Calculations on NH<sub>2</sub>OH-induced Si-O bond rupture in the Si(OSiH<sub>3</sub>)F<sub>2</sub>-OSiH<sub>3</sub> cluster model of SiO<sub>2</sub> in aqueous media with the reagent's O as the donor atom (3 additional explicit water molecules, 1 M etchant, associative mechanism) with PBE0-D3(BJ)/SMD//B3LYP-D4 (remark: this method missed its lab check) yield an activation free energy at 25 °C (largest rise from the reactants or any earlier minimum) of 51.9 kJ/mol.